Task: estimate the DFT-HSE06 result for V_O+S near the SiO2/4H-SiC polar-face interfaces (0.7 Å from interface 2 on the amorphous SiO2 side, C-face (000-1) 4H-SiC/SiO2 interface) (remark: one site in one model; one charge is only metastable; this method missed its lab check).
Answer: Fermi level above the 4H-SiC VBM at which charge states 0 and -1 have equal formation energy 4.26 eV, Fermi level above the 4H-SiC VBM at which charge states 0 and -2 have equal formation energy 4.01 eV and Fermi level above the 4H-SiC VBM at which charge states -1 and -2 have equal formation energy 3.75 eV